Calculated properties

* SiON wet-etch step in which HF and H$_3$O⁺ jointly cleave the Si-O bond of the model cluster Si(NH$_2$)$_3$-OSiH$_3$ in water, microsolvated by 3 additional H2O, c(preassociated etchant) = 1 mol/L, competing associative path, not the lowest path found: LC-ωPBE-D3(BJ)/SMD//B3LYP-D4 (remark: this method missed its lab check) overall free-energy barrier ΔG‡ (25 °C, largest climb from the reactants or any earlier minimum) 104.1 kJ/mol
* the aqueous oxidation of the Si-H bond of Si(OH)F2-H by HO2⁻, 3 further explicit waters, etchant at 1 mol/L, multistep oxidation: ωB97M-V/SMD//B3LYP-D4 (remark: this method missed its lab check; probably too high, as this functional overestimates saddles with a long O-O bond) ΔG‡ at 25 °C (maximum rise in G from the reactants or any prior on- or off-path minimum) 83.0 kJ/mol, common logarithm of the transition-state theory (TST) rate per bond per second in 1 molar etchant at 25 °C -1.7, base-10 logarithm of the second-order rate constant per bond in L/(mol·s) from the Eyring equation at 25 °C and infinite dilution 7.3
* the aqueous cleavage of the Ge-Ge bond of Ge(GeH3)(OH)2-GeH3 (a cluster model of germanium) by HCl, 3 further explicit waters, etchant at 1 mol/L, its parts already together, direct path with no adduct: r2SCAN-D4/SMD//B3LYP-D4 (remark: this method missed its lab check; ωB97M-V's barriers for Ge and SiGe are far above those from measured etch rates) ΔG‡ at 25 °C (maximum rise in G from the reactants or any prior on- or off-path minimum) 123.7 kJ/mol, log10 of the per-bond transition state theory rate in s⁻¹ at 25 °C with 1 M preformed etchant complex -8.9